First-principles data

Formula  Space group  System  Theory  Remark  Result  experiment
1T-HfS2  P-3m1  -2% biaxial strain in the (0001) plane  PBE+D3(BJ)  -  static dielectric constant 32  unstrained HfS2 (CdI2 type, P-3m1): static permittivity 23.1 (in the basal plane, 298 K, infrared reflectance)
MoB4  Immm  -  DFT (r2SCAN)  -  mass density 5.432 g cm⁻³; ⟨d_NN⟩ 1.861 Å; lattice parameter along the a axis 2.966 Å; unit-cell parameter b 4.976 Å; c-axis lattice parameter 5.765 Å; average of the 12 shortest interatomic distances from the Mo site 2.282 Å  MoB4 (hexagonal): density 6.18 g/cm³ (theoretical density from lattice)
ordered Sc0.6In0.2Al0.2N  R3m  -1% uniaxial strain along [1-100]  DFT (PBE)  doubtful  average electron effective mass 0.47 m_0  -
CdZnS2  P63mc  +2% biaxial strain in the (10-10) plane  PBE0@PBE  -  computed E_g^dir 2.971 eV  -
NiTeO3F  P21/c  -  PBE+U  -  formation enthalpy -1.6 eV/atom  -
TaNbVN3  P3m1  at 2 GPa  revPBE  -  DOS within ~0.4 eV of E_F 0.298 states/eV per atom  -
ZrSiC2  R3m  +0.75% uniaxial strain along [0001]  DFT (PBEsol)  -  lowest ω_opt(Γ) (< 0 if imaginary) 128.6 cm⁻¹  -
ordered Cd0.5Zn0.5S0.5Se0.5  P3m1  +3.38% shear strain between [0001] and [11-20]  RPBE  -  total energy per atom referenced to zero strain 1.613 meV/atom; shear stress 0.600 GPa  -
ordered Zr0.5Ti0.5Ge  Pmma  +2% biaxial strain in the (001) plane, other dimensions held  DFT (PBEsol)  -  DOS within ~0.4 eV of E_F 0.582 states/eV per atom; total energy per atom referenced to zero strain 13.26 meV/atom; average of the two in-plane principal stresses (tension taken as positive) 6.007 GPa  -
KLaTi2O6  Amm2  -  DFT (PBE)  doubtful  hole effective mass m_h* harmonically averaged over directions 1.349 m_0  -
InSb3Te6  Cm  -  r²SCAN+D3(BJ)  -  minimum first-shell distance around Sb 2.912 Å; longest center-to-vertex distance in the Sb coordination polyhedron 3.219 Å  -
Ta2NbWO8  Imm2  -0.8% biaxial strain in the (001) plane  DFT (PBEsol)  -  longest center-to-vertex distance in the O coordination polyhedron 2.147 Å; lattice strain Δd/d_0 of the (001) planes 1.026 %  -
Ge2Si  I4/mmm  -  DFT (PBE)  -  atomic volume 19 Å³ per atom  -
Na3ScF6  Fm-3m  on the lattice of Na3AlF6  DFT (r2SCAN)  -  computed band gap 7.2 eV  -
TiO2  P3221  -0.8% biaxial strain in the (0001) plane  DFT (PBEsol)  -  lattice parameter along the a axis 5.667 Å; c-axis lattice parameter 6.340 Å; mass density 2.257 g cm⁻³; ⟨d_NN⟩ 1.807 Å; minimum first-shell distance around Ti 1.807 Å; longest center-to-vertex distance in the Ti coordination polyhedron 1.807 Å  unstrained TiO2 (rutile, P42/mnm): density 4.26 g/cm³ (specific gravity)
Pb2NiSe2Te  P3m1  -  DFT (PBEsol)  -  mass density 8.743 g cm⁻³; ⟨d_NN⟩ 2.749 Å; lattice parameter along the a axis 3.831 Å; c-axis lattice parameter 11.34 Å; average of the 6 shortest interatomic distances from the Ni site 2.538 Å  -